First-principles data

With r2SCAN+rVV10, we obtain for H2 adsorbed on Cu₂O(100) with 5.6 bridging OH per nm² (a model of copper's native oxide), carrying the product of O-H* + WF₆ → O-WF₅* + HF (in-plane cell area 1.43 nm²) a closest approach of the molecule's H to any surface O atom of 2.56 Å and an adsorbate net charge from Bader analysis of 0.00 e.
Calculations on tricarbonyl(trimethylenemethane)ruthenium adsorbed on a full inhibitor layer of ethanol (bound by EtOH + OH* → C2H5O* + H2O; 3.4 per nm²) on a-MoO₃ with 4.1 OH/nm² (Mo native oxide model) (in-plane cell area 1.46 nm²) with r2SCAN+rVV10 (remark: one patch of a glass that a learned potential made) yield a closest approach of the molecule's H to any surface O atom of 2.31 Å, a z-position of the precursor Ru relative to the top heavy atom of the undisturbed layer of -0.5 Å and an adsorbate net charge from Bader analysis of 0.02 e.
Calculations on bis(acetylacetonato)dicarbonylruthenium adsorbed on a full inhibitor layer of acetic acid (bound by AcOH + OH* → C2H3O2* + H2O; 0.7 per nm²) on methylated amorphous SiO2 (a model of SiOCH), with 2.8 Si-CH3 and 1.4 OH per nm² (1.45 nm² cell) with r2SCAN+rVV10 (remark: crowded by its periodic images; one patch of a glass that a learned potential made; the slab may have a lower form) yield a closest approach of the molecule's H to any surface O atom of 2.61 Å, a z-position of the precursor Ru relative to the top heavy atom of the undisturbed layer of 1.6 Å and an adsorbate net charge from Bader analysis of 0.01 e.
With r2SCAN+rVV10, we obtain for H2 adsorbed on AlN(0001), with NH2 on three in four of the top Al atoms and NH3 on the rest, carrying the product of Mo(cht)(CO)3 → Mo(cht)(CO)2* + CO (in-plane cell area 1.00 nm²) (remark: the polar slab has an unscreened field) a closest approach of the molecule's H to any surface O atom of 2.85 Å and an adsorbate net charge from Bader analysis of 0.00 e.
Calculations on H2O adsorbed on a full inhibitor layer of butanal (bound by butanal → C4H7O* + H*; 3.8 per nm²) on clean (001) surface of C54-type TiSi₂ (in-plane cell area 1.57 nm²) with r2SCAN+rVV10 (remark: the slab has a lower form) yield a closest approach of the molecule's H to any surface O atom of 1.87 Å and an adsorbate net charge from Bader analysis of -0.03 e.